Simulation summary

Substitutional vanadium on the In site in hexagonal indium nitride (defect charge of +2) was studied in GGA-PBEsol (remark: from a small supercell, whose images affect the defect strongly; the host's gap nearly or wholly closes in this functional), where its V self-force constant along the softest principal axis equals 28.3 eV/Å², its intermediate principal on-site spring constant k_mid of vanadium equals 28.5 eV/Å² and its on-site IFC of V (stiffest axis) equals 28.5 eV/Å².
The O self-interstitial in bixbyite indium(III) oxide in Ia-3 (charge -2, C3 symmetry, local vibrational mode: the 2nd highest of 3, mostly of atoms other than the defect's O) was studied in r²SCAN, where its fraction of the mode's kinetic energy on the highest-share of the 3 O atoms 2.56 Å from the defect's O equals 0.24, its mode kinetic-energy share on an O at 2.56 Å from the defect O, the 2nd greatest among 3 such sites equals 0.24, its kinetic-energy fraction of the mode on an O neighbour 2.56 Å from the defect's O (3rd largest among 3 such O atoms) equals 0.20, its fractional contribution of a nearby oxygen atom to the kinetic energy of the mode (greater of 2 such contributions) equals 0.05, its fraction of the mode's kinetic energy on a nearby O atom (smaller contribution of 2 such atoms) equals 0.04 and its mode kinetic energy fraction on the defect O equals 0.02.
Within optB88-vdW//rev-vdW-DF2, the reaction MoH2Cp2* → MoHCp2* + H* on Mo(321) precovered with 10.8 O per nm² (periodic surface cell of 1.67 square nanometres) (remark: the same calculation in rev-vdW-DF2 missed its lab check on clean surfaces' barriers; no saddle, as the path falls straight to the products) is found to have a barrier along the proposed path, relative to the gas-phase reactant of -1.38 eV.
Within r²SCAN, the Σ7 (0001) twist grain boundary in hcp Ti (remark: this method missed its lab check) is found to have a grain boundary energy of 0.387 J/m² and an areal excess volume of 0.07 angstrom.
Within r²SCAN, a free-standing 0.62 nm thick (010) film of TiSi2 in Fddd (with a the shortest axis and c the longest, 9 atomic layers, both faces Si-terminated and cut 0.72 Å above the next Ti layer, with 4.9 H atoms/nm² adsorbed in an ordered layer on the top face) is found to have a DOS at EF per conductor atom of 0.334 states/(eV atom).
Within r2SCAN+rVV10, AlN(10-10) with NH2 singly capping each uppermost Al and H singly capping each uppermost N, 6.5 NH2 per nm² of which are substituted by Br (in-plane supercell area: 0.93 nm2) (remark: from a provisional projection) is found to have a bond-averaged Br-Al ICOHP for added Br atoms with Al coordination number 1 of -6.70 eV and a mean Br-Al bond order (ICOBI) for added Br bonded to 1 Al of 0.88.
An O atom (bonded to 1 Ga and 2 Zn; 3.47 Å from the defect) at interstitial H (charge -1; as a hydroxyl; nearest metals Ga at 2.5 Å, Ga at 2.8 Å, Ga at 2.8 Å, Ga at 2.8 Å and Zn at 3.2 Å) in amorphous Ga-Zn-O with Ga:Zn = 5:1 was studied in HSE06 on r2SCAN geometries (remark: such values missed their lab check; a learned potential made the glass; metals trap two of the electrons), where its ¹⁷O quadrupole coupling constant (C_Q) equals 4.85 MHz.
Within r2SCAN+rVV10, H-covered Nb(110) at a coverage of 4.3 H atoms/nm², starting from the clean surface (in-plane supercell area: 0.92 nm2) is found to have a back-bond scission count per cell of 0.
A C atom (in CH3; bonded to 3 H, and to Pd of the surface) of the adsorbed product of the step AlMe3 → AlMe2* + Me* on uncovered (111) face of palladium (θ = 0.95 nm⁻²) was studied in r2SCAN on r2SCAN+rVV10 geometries (remark: the product may have lower forms), where its ground-state Bader charge of C equals -0.15 e, its Q_Bader of C (final state, incl. core-hole charge) equals -1.08 e and its adsorbate's uptake of Bader electrons in response to core ionisation (overstates the charge transfer) equals 0.79.
Te on P's site next to interstitial H in zinc-blende GaP in F-43m (charge +1, spin 1/2, about Cs symmetry, nucleus: Te with 4 Ga at 2.62 to 2.66 Å and 1 H at 2.64 Å, part of the defect, 5.98 Å from the atom with the most spin) was studied in PBEsol on HSE06 geometries (remark: this charge is never the stable one), where its net spin within the atom's Voronoi cell equals 0.009 electrons.
Within RPBE ΔSCF on r2SCAN+rVV10 geometries, a surface W atom (bonded to 10 W, and to N and Sn of the adsorbate; 0.2 Å above the adsorbate-free surface's top heavy atom; one of 2 alike) beside intact adsorbed Sn(NMe2)4 on uncovered (110) face of tungsten (θ = 0.88 nm⁻²) (remark: its lab check passed, but had no case like this; at best metastable, as a reacted form is lower) is found to have a W 4f7/2 binding energy (referenced to the Fermi level, calibrated to one measured line) of 31.34 eV and an EB(W 4f7/2) − EB(substrate W 4f7/2) of -0.05 eV.
Within r2SCAN-D4/SMD//B3LYP-D4, the oxidation by aqueous H2O2 of the Si–Si bond in silicon modeled as a Si(SiH3)(OH)2–SiH3 cluster (4 more waters included explicitly, 1 mol dm⁻³ etchant, oxidation proceeds stepwise) (remark: this method missed its lab check; in ωB97M-V/SMD it lies below a neighboring minimum, so is no barrier from that side) is found to have a first transition-state free energy with respect to infinitely separated reactants (silicon–oxygen bond formation and hydrogen transfer, 25 °C) of 52.2 kJ mol⁻¹.